Simulation summary

gas-phase dissociation Ir(acac)(C2H4) → Ir(C2H4) + acac, acac: acetylacetonato by r²SCAN-D4//ωB97X-D3(BJ) (remark: not checked against measurements) => bond dissociation energy at 0 K 3.82 eV
substrate-free Hf0.5Zr0.5O2 film 5 cation layers thick, cut parallel to the (101) plane of the tetragonal P42/nmc crystal, indexed on a 3.6 × 3.6 × 5.2 Å cell, Hf and Zr in alternate planes, bare by one-shot HSE06 on r²SCAN+rVV10 orbitals and geometries (remark: not checked against measurements) => surface formation energy (mean of both faces) 1.2 J/m2, energy measured from that of the bulk P21/c monoclinic structure 457.9 meV per cation, bulk energy difference ΔE, parent phase minus monoclinic (P21/c) phase 125.9 meV per cation
thermal ALD of Al3Sc on the Al/Sc termination of Al3Sc(111) with Sc(acac)3 in the first half-cycle and Al(C2H5)3 in the second, doses: 10 Pa for 2 s then 100 Pa for 10 s, with 5 s purges, acac: acetylacetonate by a mean-field microkinetic model on optB88-vdW//rev-vdW-DF2 (worse than guessing on published processes) (remark: this model missed its lab check; the model has no sink for the precursor's carbon, so any that stays limits growth; the cycles deposit an excess of the co-reactant's metal, with solid C favoured; the co-reactant alone keeps depositing its own metal) => net growth per cycle (GPC) of Al at 400 °C 4.9 atoms/nm², net growth per cycle (GPC) of Sc at 400 °C 0.00 atoms/nm²
a Si dangling bond (backed by three O) near the interface of SiO2 on Si0.75Ge0.25(001) strained to Si, 3.6 Å into the amorphous SiO2 from interface 2, total charge 0, reaction: Si• + HCl → Si-Cl + H by RPBE (remark: one path at one site in one model; the released atom ends up bonded, not free; an end point may not be fully relaxed; the path dips below its start; not checked against measurements) => energy change from the isolated neutral dangling bond and gaseous HCl to the initial state 0.16 eV
gaseous AlMe(OPh), name: methyl(phenoxo)aluminium by ωB97M-V//ωB97X-D3(BJ) (remark: not checked against measurements) => EA_adiab 1.52 eV
methylated a-SiO2 slab modeling SiOCH, bearing 2.8 Si-CH3 groups and 1.4 OH groups per nm², reaction Co(CO)3(NO) → Co(CO)2(NO)* + CO, 1.45 nm² cell by r²SCAN+rVV10 (remark: not checked against measurements; one patch of a glass that a learned potential made; the slab may have a lower form) => ΔEr for forming the adsorbed products from the non-interacting reactants 0.73 eV, overall energy change of reaction from isolated reactants to isolated products 1.11 eV, by-product desorption energy 0.38 eV
pristine Si(001)(2×1), band of the Si-H stretch of SiH3 bonded to C (the lower in wavenumber of 2 such; 2 modes per cell) at the reacting site after the step SiH4(g) → SiH3* + H* (at the two atoms of one dimer (bare Si and bare C)), 2.4 nm² cell by rev-vdW-DF2 (remark: the product may have lower forms) => bond length averaged over the stretching bonds 1.499 Å
HfO2 (amorphous, F coverage 6.7 nm⁻²), band of the Hf-F stretch of F bonded to two Hf (mixed with the skeletal bend at Hf bonded to four F and three O; 2 modes per cell), 1.2 nm² cell by rev-vdW-DF2 (remark: not checked against measurements; one small patch, and a learned potential made the glass; less sure, as it couples to atoms that were held) => infrared band strength per cell for out-of-plane polarisation 50 km/mol